## free-standing SnO₂(001) (α-PbO₂-type parent phase, Pbcn, No. 60, thickness of 7 cation layers), indexed with a = 4.7 Å, b = 5.7 Å, c = 5.2 Å, no adsorbates
r²SCAN+rVV10 results
remark: not checked against measurements
surface stress along the cell's 4.72 Å edge (positive if tensile): 3.04 N/m
surface stress perpendicular to the cell's 4.72 Å edge (positive if tensile): 2.57 N/m
magnitude of the shear surface stress along the cell's 4.72 Å edge: 0.00 N/m